Simulation summary

TaFe2Ni9 (P4/mmm)
functional: r2SCAN+rVV10
N(E) within ~0.4 eV of E_F: 0.547 states/eV per atom
spin polarization near E_F: -50.27 %
maximum spin magnetic moment on a single atom: 3.306 μB

Zr6PtIn (Pm-3), W_Zr center, sublattice concentration 1/24
functional: DFT-r2SCAN
N(E) within ~0.4 eV of E_F: 0.901 states/eV per atom

Fe11Si5 (Pm-3m), Ru substituting for Fe (next to 3 Fe and 5 Si), 1 in 22
functional: DFT-r2SCAN
remark: doubtful
N(E) within ~0.4 eV of E_F: 0.656 states/eV per atom
spin polarization near E_F: -34.13 %
cell spin magnetic moment: 38.72 μB
maximum spin magnetic moment on a single atom: 2.801 μB

In2AlSb3 (Pmmn)
functional: DFT (LDA)
N(E) within ~0.4 eV of E_F: 0.351 states/eV per atom

Ba2Sr7 (P-3m1), neutral Sr vacancy (next to 3 Ba and 5 Sr), 36-atom cell
functional: DFT-r2SCAN
N(E) within ~0.4 eV of E_F: 1.457 states/eV per atom

ScPdP (P31m), Ag_Pd center, sublattice concentration 1/9
functional: r2SCAN+SOC
remark: doubtful: the average over energy may be far from the value at the Fermi level itself, and can even change the other way
N(E) within ~0.4 eV of E_F: 0.198 states/eV per atom

ordered Sr0.75Ca0.25Ag (P4/mmm)
functional: DFT-r2SCAN
N(E) within ~0.4 eV of E_F: 0.679 states/eV per atom

Rh2ZnSn4 (R-3m), neutral Sn-on-Zn antisite, 28-atom cell
functional: DFT-PBEsol
N(E) within ~0.4 eV of E_F: 0.421 states/eV per atom

AgCuTl2Cl6 (I4/mmm), neutral Tl_Cl center (site 1 of 2), periodic cell with 30 atoms
functional: DFT-HSE06
N(E) within ~0.4 eV of E_F: 0.229 states/eV per atom

Nb3Ir (Pm-3n)
functional: vdW-DF3-opt2
N(E) within ~0.4 eV of E_F: 0.789 states/eV per atom

Ti2GaC (R3m), N substituting for C, 1 in 7
functional: DFT-HSE06
N(E) within ~0.4 eV of E_F: 0.271 states/eV per atom

Nb6CN5 (P-6m2)
functional: r2SCAN+SOC
N(E) within ~0.4 eV of E_F: 0.284 states/eV per atom

NiCu2In (P4/mmm), neutral Ni_Cu center, periodic cell with 32 atoms
functional: DFT-r2SCAN
N(E) within ~0.4 eV of E_F: 0.435 states/eV per atom

Cr3GaC (Cmcm), neutral V_Ga center, periodic cell with 30 atoms
functional: DFT-PBEsol
remark: doubtful
N(E) within ~0.4 eV of E_F: 0.987 states/eV per atom
spin polarization near E_F: 5.54 %
cell spin magnetic moment: 3.153 μB
maximum spin magnetic moment on a single atom: 0.953 μB

B6N3P2As (P3m1), neutral P_B center (site 5 of 6), periodic cell with 48 atoms
functional: r2SCAN+SOC
N(E) within ~0.4 eV of E_F: 0.097 states/eV per atom

Mo4NiCuAl10 (Pmmm), neutral Mo vacancy (site 2 of 3), 32-atom cell
functional: DFT (LDA)
N(E) within ~0.4 eV of E_F: 0.416 states/eV per atom

6R-TaSe2 (R3m), P_Se center (site 1 of 4), sublattice concentration 1/16
functional: rev-vdW-DF2
remark: doubtful: the cells may differ in a second way, such as a distortion that only some of them made, so their differences needn't come from the stated change
N(E) within ~0.4 eV of E_F: 0.521 states/eV per atom

Ti3Si (Pm-3n), neutral Si vacancy, 32-atom cell
functional: DFT-PBEsol
N(E) within ~0.4 eV of E_F: 1.407 states/eV per atom

Zr3Au2In (P4/mmm)
functional: DFT-r2SCAN
N(E) within ~0.4 eV of E_F: 0.860 states/eV per atom

La2Zn4InGa3 (P-4m2), neutral Zn_i center, periodic cell with 30 atoms
functional: DFT-r2SCAN
N(E) within ~0.4 eV of E_F: 0.254 states/eV per atom

B2 CoGa (Pm-3m)
functional: AM05
N(E) within ~0.4 eV of E_F: 0.622 states/eV per atom

Hf4N5 (I4/m), B substituting for N (4-fold site), 1 in 20
functional: vdW-DF
N(E) within ~0.4 eV of E_F: 0.193 states/eV per atom

RuIr (Cm)
functional: DFT-PBEsol
N(E) within ~0.4 eV of E_F: 0.930 states/eV per atom

ordered Ti5Ta0.5Nb0.5 (C2/m)
functional: optB88-vdW
N(E) within ~0.4 eV of E_F: 1.620 states/eV per atom